Simulation summary

Formula & Symmetry & System & Method & Result \\
\hline
Sc4GeAsTe2 & P2/m & neutral vacant Ge site (VGe), supercell of 32 atoms & DFT-HSE06 & electronic density of states near the Fermi level (within about 0.4 eV) 0.341 states/eV per atom \\
PtAgF6 & P-31c & O replacing F (OF), O doping level: 8.33% & DFT-HSE06 & electronic density of states near the Fermi level (within about 0.4 eV) 0.252 states/eV per atom \\
Ti3IrPdIn3 & P-6 & Mn replacing Ti (MnTi), 1 out of 9 & DFT-r2SCAN & electronic density of states near the Fermi level (within about 0.4 eV) 0.641 states/eV per atom; spin polarization near the Fermi level 5.45 %; net spin magnetic moment per cell 4.704 Bohr magnetons; largest on-site spin moment 4.144 Bohr magnetons \\
Y5SnTe4 & I4/m & neutral vacant Y site (VY) (next to 2 Sn and 4 Te), supercell of 30 atoms & r2SCAN+SOC & electronic density of states near the Fermi level (within about 0.4 eV) 0.385 states/eV per atom \\
La2Pt3NiSi4 & P-4m2 & - & DFT-r2SCAN & electronic density of states near the Fermi level (within about 0.4 eV) 0.509 states/eV per atom \\
TiIrGe & P-62c & neutral vacant Ti site (VTi), supercell of 36 atoms & DFT-HSE06 & electronic density of states near the Fermi level (within about 0.4 eV) 0.337 states/eV per atom \\
ScTiRh & P4/nmm & Fe replacing Rh (FeRh), 1 out of 8 & DFT-PBEsol & electronic density of states near the Fermi level (within about 0.4 eV) 1.035 states/eV per atom \\
InAu2Bi & Pm & neutral interstitial Au (Au_i), supercell of 24 atoms & HISS & electronic density of states near the Fermi level (within about 0.4 eV) 0.309 states/eV per atom \\
Hf3TiRu2 & Amm2 & - & DFT-r2SCAN & electronic density of states near the Fermi level (within about 0.4 eV) 0.934 states/eV per atom; Hf2Ru–Ti2Ru mixing energy (I4/mmm endmembers as reference) 20.53 meV/atom \\
ordered TiTa0.5Nb0.5Co6 & P4/mmm & - & DFT-r2SCAN & electronic density of states near the Fermi level (within about 0.4 eV) 0.994 states/eV per atom \\
LaCu2GeSi & I4mm & Al replacing Si (AlSi), 1 out of 5 & DFT-HSE06 & electronic density of states near the Fermi level (within about 0.4 eV) 0.257 states/eV per atom \\
BaSr15 & P4/mmm & neutral Sr vacancy (site 6 of 7), 32-atom cell & DFT-PBEsol & electronic density of states near the Fermi level (within about 0.4 eV) 1.402 states/eV per atom \\